| crystal | space group | case | theory | remark | result |
|---|---|---|---|---|---|
| Sr4N2HCl | R-3m | - | MGGAC | doubtful | direction-averaged hole mass mh (harmonic mean) 3.335 mₑ |
| BaRhO6I | P312 | at 10 GPa | TASK | doubtful | direction-averaged hole mass mh (harmonic mean) 4.325 mₑ |
| Sr5S4Se | C2/m | - | DFT (PBEsol) | - | direction-averaged hole mass mh (harmonic mean) 0.482 mₑ |
| CdB2O4 | Cccm | - | SCAN | doubtful | direction-averaged hole mass mh (harmonic mean) 1.737 mₑ |
| Rb3K2LiSb2 | R-3m | - | WC | doubtful | direction-averaged hole mass mh (harmonic mean) 1.248 mₑ |
| Cu3TaS3Te | R3m | ε_[1-100] = +1%, uniaxial | DFT (r2SCAN) | - | direction-averaged hole mass mh (harmonic mean) 0.635 mₑ; strain energy Es 0.340 meV/atom; uniaxial normal stress (compression negative) 0.592 GPa |
| CdGe2O2Cl2 | C2/m | - | r²SCAN+rVV10 | - | direction-averaged hole mass mh (harmonic mean) 1.829 mₑ |
| Y4Ag4Se3STe4 | Pm | +1.8% [001]/[010] shear strain | DFT (PBEsol) | - | direction-averaged hole mass mh (harmonic mean) 0.643 mₑ; strain energy Es 0.509 meV/atom; shear stress component 0.347 GPa |
| hexagonal lithium peroxide | - | -3% equibiaxial strain in (10-10) | hybrid DFT (HSE06) | doubtful | direction-averaged hole mass mh (harmonic mean) 1.931 mₑ |
| Y3Ta2N5O2 | I4/mmm | - | DFT (PBEsol) | - | direction-averaged hole mass mh (harmonic mean) 0.161 mₑ |
| Sr2AlBiO6 | I4/m | - | OFR2 | doubtful | direction-averaged hole mass mh (harmonic mean) 1.357 mₑ |
| PtN2O2 | R-3m | - | DFT (LDA) | - | direction-averaged hole mass mh (harmonic mean) 3.816 mₑ |
| MgGeTl2In2O8 | Cm | - | DFT (PBEsol) | doubtful | direction-averaged hole mass mh (harmonic mean) 1.012 mₑ |
| Ge4H6Cl10Si4 | P-1 | - | rVV10 | doubtful | direction-averaged hole mass mh (harmonic mean) 1.500 mₑ |
| monoclinic CBr4 | C2/c | at 6 GPa | DFT (LDA) | - | direction-averaged hole mass mh (harmonic mean) 2.984 mₑ |
| C22H18O2 | P-1 | at 1 GPa | r²SCAN+D3(BJ) | doubtful | direction-averaged hole mass mh (harmonic mean) 3.498 mₑ |